DFT results

r2SCAN meta-GGA run on cubic Sc2O3 (Ia-3), Gd on Sc's site, on the 24d site with 6 O neighbours at a mean 2.12 Å (remark: this charge state isn't settled) finished: r_min(Gd–O), charge state q = +2 = 2.13 Å, Gd off-site displacement, q = +2 = 0.04 Å, r_min(Gd–O), charge state q = +1 = 2.16 Å, Gd off-site displacement, q = +1 = 0.04 Å